Simulation summary

- aqueous reaction H3PO4 + [In(OH)3(NH2)]⁻ → NH3 + [P(O)(OH)2(OIn(OH)3)]⁻, undissociated molecules at 1 mol/L in pure water, no explicit solvent: PBE0-D3(BJ)/SMD//B3LYP-D4 (remark: checked against only a few measurements) change in Gibbs energy on reaction at 25 °C -114.8 kJ/mol